Computed values

Crystal, Theory, Remark, Hirshfeld partial charge on Ti in the reaction product [e], Hirshfeld partial charge on Si in the reaction product [e]
insertion reaction TiI4 + SiCl2 → Ti(SiCl2I)I3 in the gas phase, ωB97X-D3(BJ), "a species has a lower, rearranged form", 0.17, 0.15